Simulation summary

Formula; Symmetry; Method; Result
Ba4PtI3; P2/c; r2SCAN+rVV10; "average Bader charge of Ba 1.23 e; average Bader charge of Pt -2.29 e; average Bader charge of I -0.88 e"
Hf3MnCo8; R3m; DFT (r2SCAN); "average Bader charge of Hf 1.47 e; average Bader charge of Mn 0.41 e; average Bader charge of Co -0.60 e"
SrIr2Sb2; P21/m; DFT (r2SCAN); "average Bader charge of Sr 1.43 e; average Bader charge of Ir -1.07 e; average Bader charge of Sb 0.36 e"
ZnV2O4; P1; r2SCAN+U; "average Bader charge of Zn 1.36 e; average Bader charge of V 1.93 e; average Bader charge of O -1.30 e"
NbIrGa; P-62m; DFT (r2SCAN); "average Bader charge of Nb 1.23 e; average Bader charge of Ir -1.40 e; average Bader charge of Ga 0.17 e"
Cu2GeTe3; Fdd2; r2SCAN+rVV10; "average Bader charge of Cu 0.19 e; average Bader charge of Ge 0.40 e; average Bader charge of Te -0.26 e"
Sr4Tl2N; I41/amd; DFT (r2SCAN); "average Bader charge of Sr 1.29 e; average Bader charge of Tl -1.56 e; average Bader charge of N -2.04 e"
EuB2Se4; I422; DFT (r2SCAN); "average Bader charge of Eu 1.49 e; average Bader charge of B 0.83 e; average Bader charge of Se -0.79 e"
Pb2CoTeO6; R-3; r2SCAN+U; "average Bader charge of Pb 1.45 e; average Bader charge of Co 1.48 e; average Bader charge of Te 3.40 e; average Bader charge of O -1.30 e"
CaYIn; P3m1; DFT (r2SCAN); "average Bader charge of Ca 1.24 e; average Bader charge of Y 1.28 e; average Bader charge of In -2.52 e"
Cr5SnSe8; Cm; DFT (r2SCAN); "average Bader charge of Cr 1.22 e; average Bader charge of Sn 0.90 e; average Bader charge of Se -0.88 e"
YRu2Zn2B; P4/mmm; DFT (r2SCAN); "average Bader charge of Y 1.80 e; average Bader charge of Ru -0.48 e; average Bader charge of Zn -0.16 e; average Bader charge of B -0.51 e"